First-principles data

Crystal	Symmetry	Case	Method	Remark	Result	lab value
Si3GeN4SeO	P1	-	DFT-PBEsol	-	lattice constant a 4.894 Å; lattice constant b 5.532 Å; lattice constant c 5.558 Å; density 3.916 g/cm³; mean distance to the nearest neighbour 1.770 Å	-
rhombohedral Li2BiSbO6	R3	constrained to the Li2BiAsO6 lattice	DFT-PBEsol	doubtful	hole mass (harmonic mean over directions) 4.164 m_e	-
Ba2SrHf3O9	Cmmm	-	DFT (r2SCAN)	doubtful: it includes the strain energy of another functional's geometry	energy of formation -3.62 eV/atom	-
trigonal Fe5CoTe6	P-3m1	-	MACE-MPA-0 (machine-learned potential)	-	bulk modulus 53 GPa	-
tetragonal GeMgSeTe	P4/mmm	-	DFT-PBEsol	-	energy of formation -0.59 eV/atom	-
BaCaTi2O6	Imm2	+1% biaxial strain in the (100) plane	rigid-ion Morse (force field)	doubtful	energy relative to the unstrained cell 2.627 meV/atom; mean in-plane stress, positive in tension 3.407 GPa	-
InB2N2P	Imm2	-	DFT (LDA)	doubtful: it includes the strain energy of another functional's geometry	energy of formation -0.63 eV/atom	-
triclinic Ge2BiSbTe5	P1	ordering with P1 symmetry, 67% of pairs unlike	PET-MAD-S 1.6 (machine-learned potential)	doubtful: the cells may differ in a second way, such as a distortion that only some of them made, so their differences needn't come from the stated change	energy relative to the Cm order -2.719 meV/atom	-
orthorhombic NbW	Cmmm	+1.5% strain along [010], no Poisson relaxation	DFT-PBEsol	-	lowest optical phonon at the zone centre (negative if imaginary) 169.3 cm⁻¹	-
Fe3PtPd	P4mm	-	DFT-PBE	-	net moment 1.78 μB/atom	-
rhombohedral Pb2HfTiO6	R3m	-	MACE-MPA-0 (machine-learned potential)	-	energy relative to the Amm2 structure -1.76 meV/atom	-
orthorhombic Sc2AlN3	Imm2	constrained to the In2AlN3 lattice	DFT-PBEsol	-	theoretical band gap 2.30 eV	-
monoclinic PtNiGeSi	P21/m	(100) in-plane biaxial strain of -2.25%	DFT-PBE	-	longest distance from Si to its first shell of neighbours 2.462 Å; strain normal to the (100) plane 2.728 %	-
rock-salt KCl	-	-3.6% (001) biaxial strain, out-of-plane dimension fixed	DFT-PBE	-	theoretical smallest direct gap 5.280 eV	unstrained KCl (Fm-3m): band gap = 8.69 eV (ambient conditions)
ZrWMo2N4	P-3m1	-1.5% biaxial strain in the (11-20) plane	DFT-PBE	-	energy relative to the unstrained cell 10.54 meV/atom; mean in-plane stress, positive in tension -10.34 GPa	-
rhombohedral Zr3NbC4	R-3m	(0001) in-plane biaxial strain of +1%	WC	-	theoretical band gap 0.00 eV	-
PbSnTi2O6	P4/mmm	-	DFT-PBEsol	without LO-TO splitting	top optical phonon 710 cm-1	-
tetragonal ZrNbN2	I41/amd	(001) in-plane biaxial strain of +2%	optB88-vdW	doubtful: it includes the strain energy of another functional's geometry	energy relative to the unstrained cell -10.63 meV/atom	-
monoclinic Ti2SiGe	C2/m	+2% (001) biaxial strain, out-of-plane dimension fixed	DFT-PBEsol	doubtful	mean Fermi velocity 3.584 10⁵ m/s	-
cubic HfV2O7	Pa-3	+2.4% (111) biaxial strain, out-of-plane dimension fixed	DFT-PBEsol	-	theoretical smallest direct gap 2.530 eV	-
GeSe2	P-3m1	-	DFT (LDA)	-	density of states at the Fermi level 0.340 states/eV per atom; mean Fermi velocity 3.420 10⁵ m/s; energy relative to the I-42d structure 49.56 meV/atom	-
calcite-type GaBO3	R-3c	+3% biaxial strain in the (0001) plane, other dimensions held	DFT-PBE	-	mean electron mass 0.47 m_e	-
orthorhombic Mo2VReS8	Pmm2	-	DFT (LDA)	-	density of states within about 0.4 eV of the Fermi level 0.384 states/eV per atom	-
MoSeS	C2/m	-	GFN1-xTB (tight binding)	doubtful: it relaxed to a cell whose proportions differ from the given one's by over 8%	volume 19.0 Å³/atom	-